Computed values

DFT (r2SCAN) predicts that Re at the Σ5 (001) twist grain boundary in bcc Mo (one solute atom per 0.99 nm²) (remark: not checked against measurements) has a surface segregation energy from a substitutional site in bulk Mo, solute at its most stable site on either fracture surface (negative if bound) of -0.15 eV.